Crystal  Symmetry  measured  Functional  Remark  ΔHf [eV/atom]
rucklidgeite (Bi2PbTe4)  -  formation enthalpy = -168.5 kJ/mol (298 K)  MS-B86bl  doubtful: it includes the strain energy of another functional's geometry  -0.26
CdAuCsSe2  Cmme  -  PBEsol+D3  doubtful: it includes the strain energy of another functional's geometry  -0.69
AlTaC2  P4/mmm  -  GGA-PBEsol  -  -0.15
Pt2Ti2GeSi  P-4m2  -  HSE  -  -1.08
Cr7Ge  Pm-3  -  RPA@r²SCAN  doubtful: it includes the strain energy of another functional's geometry  0.01
RaPtBr6  R-3m  -  optB86b-vdW  -  -1.29
BaCaTe2  R3m  -  RPA@r²SCAN  -  -1.91
Ca2HgNBi  P4/mmm  -  GGA-PBEsol  -  -0.62
AgYTe2  C2/m  -  rSCAN  doubtful: it includes the strain energy of another functional's geometry  -1.08
Ni2CuAgO4  P-6m2  -  optB88-vdW  doubtful: it includes the strain energy of another functional's geometry  -0.86
V2CdTe4  C2/m  -  DFT-LDA  doubtful: it includes the strain energy of another functional's geometry  -0.17
Al2LaSb  P4/mmm  -  vdW-DF-C09  doubtful: it includes the strain energy of another functional's geometry  -0.45
NiFeSi2  P4/mmm  -  HSE  -  -0.19
NiRhMo2  Pmmm  -  HSE  doubtful: it includes the strain energy of another functional's geometry  -0.03
Al4InAs4Sb  Imm2  -  optB88-vdW  doubtful: it includes the strain energy of another functional's geometry  -0.41
ZnLiNaGeSe4  Pc  -  PET-OMat-S (machine-learned potential)  -  -0.75
Sn2PbTe2Se  C2  -  MS-PBEl  doubtful: it includes the strain energy of another functional's geometry  -0.32
GePb2C2Sn  I-4m2  -  PET-OMat-S (machine-learned potential)  -  0.96
V3HfCN2  Imm2  -  r²SCAN+SOC  -  -0.99
Zr2Hf3S6Se4  P3m1  -  HSE06+D3(BJ)  -  -1.74
Ca3SeO6  R-3  -  r²SCAN  -  -2.35
Al3Ga5As8  P3m1  -  GGA-PBEsol  -  -0.35
zinc metagermanate (ZnGeO3)  P-1  -  r²SCAN  -  -1.64
Al3Fe2Mn  Cmmm  -  HSE  -  -0.21
Sc2Au2CuAg  I4/mmm  -  optB86b-vdW  -  -0.59
Cu2Au2YSr  P-3m1  -  WC  doubtful: it includes the strain energy of another functional's geometry  -0.52
In2AlP2As  P3m1  -  DFT-LDA  doubtful: it includes the strain energy of another functional's geometry  -0.30
gamma′-PtFe3N  -  -  MACE-MPA-0 (machine-learned potential)  -  -0.23
AgCd2GaSe4  I-42m  -  rSCAN  doubtful: it includes the strain energy of another functional's geometry  -0.64
IrTl4O4  C2/m  -  optB86b-vdW  doubtful: it includes the strain energy of another functional's geometry  -0.68
PtTiTe4  P-3m1  -  HSE06+D3(BJ)  -  -0.64
HfPdNi2Ge2  P4mm  -  DFT-LDA  -  -0.53